Within r2SCAN+D3(BJ), a nanosheet of Li2TeCl6 (space group P-31m, trigonal) (3-layer slab) is found to have a cleaving energy of 0.20 J/m².

Within PBEsol, an AgFeKF6(100) slab (space group C2, monoclinic) (slab thickness = 8.8 Å) is found to have a magnetic moment of 0.44 μB per atom.

an Ag4SiSe4(010) slab (space group Cm, monoclinic) (slab thickness = 17.6 Å) was studied in r2SCAN, where its ionization potential equals 5.61 eV.

Within HSE06, AuNi2MgN (space group P4/mmm, tetragonal) is found to have a compression modulus of 160 GPa.

Within r2SCAN, a RuLa2Si(11-20) slab (space group R3m, rhombohedral) (slab thickness = 8.4 Å) is found to have a DOS within ~0.2 eV of EF of 1.054 states/eV per atom.

a Sc2Sr2O5(010) slab (space group C2/m, monoclinic) (slab thickness = 8.2 Å) was studied in r2SCAN, where its theoretical Eg (direct) equals 3.585 eV.

Within r2SCAN, a sodium substitutional on tin (Na_Sn) in TiSn2O4 (space group P42/mbc, tetragonal) (substituted fraction x = 1/8) is found to have a substitution energy of -0.53 eV.

Sc substituting for Zr in ZrNi2Al5 (space group C2/m) (1 in 4) was studied in OFR2, where its DOS within ~0.4 eV of EF equals 0.332 states/eV per atom.

Within WC, InBi2Se4I (space group C2/m, monoclinic) is found to have a theoretical largest energy gap near the Fermi level of 1.071 eV and a theoretical gap between the highest occupied and lowest unoccupied levels of 1.071 eV.

Within MACE-MPA-0 (machine-learned potential), Pd2P (space group Cmc21, orthorhombic) (remark: doubtful: it relaxed to a cell whose proportions differ from the given one's by over 8%) is found to have a compression modulus of 139 GPa.

Within PBEsol, CdCrO6I (space group P312, trigonal) (remark: not the ground state) is found to have a V/N of 12.1 Å^3/atom.

Within HSE12, a Zn6Ca5Sr(010) slab (space group Cmmm, orthorhombic) (slab thickness = 7.8 Å) is found to have a vacuum work function of 3.14 eV.

Within DD-r2SCANH, Al substituting for Rh in MnRh2S4 (space group I41/amd) (1 in 8) is found to have a theoretical largest energy gap near the Fermi level of 1.260 eV, a theoretical gap between the highest occupied and lowest unoccupied levels of 1.260 eV, a net spin magnetic moment per cell of 0.000 Bohr magnetons and a largest single-site spin moment (m_max) of 4.258 Bohr magnetons.

A neutral interstitial oxygen atom (O_i) in ZnTi4N2 (space group Cmcm, orthorhombic) (vs. pure elements, 42 atoms/cell) was studied in SevenNet-0 (machine-learned potential), where its defect formation energy equals -2.97 eV.

Within r2SCAN, Ca substituting for Ag in AgZn2GaO4 (space group I-42m) (1 in 4) is found to have a substitution energy of -4.69 eV.

Within r2SCAN+SOC, Cd3Zn3Hg4S6Te4 (space group Cm, monoclinic) (remark: doubtful: it includes the strain energy of another functional's geometry) is found to have an energy of mixing ΔE_mix (reference states: Hg2Cd3S3Te2 and Hg2Zn3S3Te2, both in space group R3m) of 1.513 meV atom⁻¹.

Within rMS-RPBEl, a PdIr2Cr(11-20) slab (space group R-3m, rhombohedral) (slab thickness = 13.4 Å) is found to have a DOS within ~0.2 eV of EF of 1.001 states/eV per atom.

Within r2SCAN+SOC, an InAg8(001) slab (space group I4/mmm, tetragonal) (slab thickness = 4.1 Å) (remark: doubtful) is found to have a DOS within ~0.2 eV of EF of 0.361 states/eV per atom.

Within HSE06, the (11-20) surface of BaFeO6I (space group P312) (5.2 Å film) (remark: not the ground state; doubtful: the cell isn't fully relaxed) is found to have a conduction band minimum below the vacuum level of 4.55 eV.

Sn2InCu (space group P4/mmm, tetragonal) was studied in HSE06, where its theoretical bandgap energy equals 0.00 eV.

Within PBEsol, Nb substituting for Ta (site 3 of 3) in ZrTa5Al2C4 (space group P-3m1) (1 in 20) is found to have a substitution energy of 0.09 eV.

a BiIn3Au3Sb2(11-20) slab (space group P3m1, trigonal) (slab thickness = 4.6 Å) was studied in PBEsol, where its vacuum work function equals 4.34 eV.

Within r2SCAN, a phosphorus substitutional on tellurium (P_Te) (4-fold site) in Sc3Te4 (space group P-1, triclinic) (substituted fraction x = 1/20) is found to have a DOS within ~0.4 eV of EF of 0.437 states/eV per atom.

Within HSEsol, a Hg2Cd3S3Se2(100) slab (space group C2, monoclinic) (slab thickness = 14.1 Å) (remark: doubtful: it includes the strain energy of another functional's geometry) is found to have a γ_surf of 0.58 J/m².